Computed values

Q: What does PET-MAD-S 1.6+D3(BJ) (machine-learned potential) give for tetragonal Ga4Al2P3As3 (space group P-4m2)?
A: The GH is 44.40 GPa, the isotropic Young's modulus in the Voigt–Reuss–Hill (VRH) scheme is 110.9 GPa, the elastic constant C11 is 142.2 GPa, the elastic constant C12 is 24.84 GPa, the elastic constant C13 is 53.61 GPa and the elastic constant C33 is 113.4 GPa.

Task: estimate the DFT-LDA result for trigonal La-Y-Ga compound LaY2Ga6 (space group P-31m).
Answer: mean density of states in a window of roughly ±0.4 eV centred on EF 0.451 states/eV per atom

Q: What does HISS give for orthorhombic W-Ag compound W7Ag (010) (space group Cmmm) (8.9 Å film)?
A: The mean density of states in a window of roughly ±0.2 eV centred on EF is 0.556 states/eV per atom.

Q: What does WC give for a (11-20) film of BaAlSnH (about 11 Å thick (on the ordered crystal's own axes), with Cl for the outermost H)?
A: The electron affinity χ is 3.5 eV.

Q: What does HSE12s give for the (100) surface of KLiCrO4 (space group I-4) (11.0 Å film)?
A: The electron affinity χ is 2.6 eV.

Q: What does PET-OMat-S (machine-learned potential) give for a Ga substitutional on Si (site 3 of 4) in monoclinic SnSi2N4 (space group Pm) (1 in 8)?
A: The energy of substitution is 3.3 eV.

Task: estimate the DFT (PBEsol) result for a (100)-oriented surface of tetragonal scandium manganese germanide (Sc2MnGe2) (space group P4/mbm) (13.0 Å film) (remark: not the ground state).
Answer: surface formation energy 1.9 J/m²

Task: estimate the r2SCAN meta-GGA result for NaAcPb2Se2S2 (space group Imm2).
Answer: average electron effective mass 0.30 m0

Q: What does r2SCAN meta-GGA give for a neutral Sb-on-Se antisite defect (site 2 of 2) in monoclinic La4SnSbSe2 (space group P2/m) (32-atom cell)?
A: The mean density of states in a window of roughly ±0.4 eV centred on EF is 0.295 states/eV per atom.

Q: What does HSE06 hybrid DFT give for a Sb substitutional on Se (next to 3 Cu and 1 Si) in orthorhombic Cu2SiSe3 (space group Imm2) (1 in 15)?
A: The energy of substitution is 2.1 eV.

Task: estimate the vdW-DF-cx result for a Re substitutional on Si in zinc blende SiGe (1 in 27) (remark: doubtful: it includes the strain energy of another functional's geometry).
Answer: energy of substitution 3.5 eV

Q: What does PBEsol+D3 give for Au substituting for Cu (site 1 of 3) in Ca2Cu4Ga3Si (space group P-4m2) (25% Au) (remark: doubtful)?
A: The mean density of states in a window of roughly ±0.4 eV centred on EF is 0.401 states/eV per atom.